compound & space group & system & method & remark & result \\
\hline
Sn$_{3}$S$_{2}$Se & P4/mmm & - & SevenNet-l3i5 (machine-learned potential) & - & ΔH$_{f}$ -0.41 eV/atom \\
LaY2Cu3O6 & C2/m & - & r²SCAN & doubtful & electron effective mass 0.72 m₀ \\
AlB2-type TaB2 & P6/mmm & +1.2% biaxial strain in the (10-10) plane & SCAN & - & DOS near E$_{F}$ (about ±0.2 eV) 0.336 states/eV per atom; average Fermi velocity 8.921 10⁵ m/s; E(ε) − E(0) 5.038 meV atom⁻¹; mean in-plane stress (negative in compression) 7.681 GPa \\
francium cadmium chloride FrCdCl$_{3}$ & Pm$\bar{3}$m & +0.75% shear strain between [110] and [001] & r²SCAN & - & ⟨d$_{NN}$⟩ 2.859 angstrom; shortest Cd–neighbor distance in the first coordination shell 2.642 angstrom; d$_{max}$ from Cd to its first coordination shell 2.642 angstrom \\